Simulation summary

Formula	Space group	lab value	Method	Result
Rb₃Ge₄	P4̄, tetragonal	-	r2SCAN meta-GGA	ρ 3.32 g/cm^3; ΔE vs. competing phases 105 meV atom⁻¹; E_coh 2.67 eV/atom; D(EF) 0.13 per eV per atom
TbGa₃	P6₃/mmc, hexagonal	-	r2SCAN meta-GGA	ρ 7.98 g/cm^3; ΔE vs. competing phases -5 meV atom⁻¹; D(EF) 0.25 per eV per atom
γ-Ti₃O₅	C2/c, monoclinic	density = 4.35 g/cm³ (γ, monoclinic, X-ray density)	r2SCAN+U	ρ 4.26 g/cm^3; ΔE vs. competing phases 14 meV atom⁻¹
SrRhSi₂	P2₁/m, monoclinic	-	r2SCAN meta-GGA	ρ 5.31 g/cm^3; ΔE vs. competing phases 18 meV atom⁻¹; E_coh 4.90 eV/atom; D(EF) 0.35 per eV per atom
MgZnSe2	P-4m2	-	r2SCAN+rVV10	ρ 4.25 g/cm^3; ΔE vs. competing phases 30 meV atom⁻¹; E_coh 3.35 eV/atom
NiAs-type PtSb	P63/mmc	-	r2SCAN meta-GGA	ρ 12.59 g/cm^3; ΔE vs. competing phases 12 meV atom⁻¹; E_coh 4.54 eV/atom; D(EF) 0.45 per eV per atom
CuZn2GaS4	I-4	-	r2SCAN meta-GGA	ρ 4.27 g/cm^3; ΔE vs. competing phases 5 meV atom⁻¹; E_coh 3.53 eV/atom
Mn₄Pt₁₀ZnGe	P2/m, monoclinic	-	r2SCAN meta-GGA	ρ 16.14 g/cm^3; ΔE vs. competing phases 0 meV atom⁻¹; E_coh 5.29 eV/atom; D(EF) 0.37 per eV per atom
CuMnHfSe₄	Imma, orthorhombic	-	r2SCAN meta-GGA	ρ 6.56 g/cm^3; ΔE vs. competing phases 22 meV atom⁻¹; E_coh 4.35 eV/atom; D(EF) 0.29 per eV per atom
V₅Cr₃	P4/mmm, tetragonal	-	r2SCAN meta-GGA	ρ 6.75 g/cm^3; ΔE vs. competing phases 20 meV atom⁻¹; E_coh 4.21 eV/atom; D(EF) 0.99 per eV per atom
CaY₂S₂F₄	I4/mmm, tetragonal	-	r2SCAN meta-GGA	ρ 4.33 g/cm^3; ΔE vs. competing phases 8 meV atom⁻¹; E_coh 5.83 eV/atom
LiH₂SeI	Pmma, orthorhombic	-	optB86b-vdW	ρ 3.45 g/cm^3; ΔE vs. competing phases 57 meV atom⁻¹